{"compound": "N₂NaTa(110) surface", "space_group": "I4̄2d", "system": "11.3 Å film", "method": "HSE06 hybrid DFT", "electron affinity [eV]": 2.5}
{"compound": "ScAsS", "space_group": "P4/nmm", "system": "(100) surface, 10.9 Å film", "method": "r2SCAN+D3(BJ)-ATM", "electron affinity [eV]": 4.4}
{"compound": "S₂Si", "system": "two-dimensional structure", "method": "mBEEF", "electron affinity [eV]": 5.0}
{"compound": "Pb4Cd2Se5Te", "space_group": "P-3m1", "system": "(10-10) surface, 3.7 Å film", "method": "DFT (PBEsol)", "electron affinity [eV]": 3.9}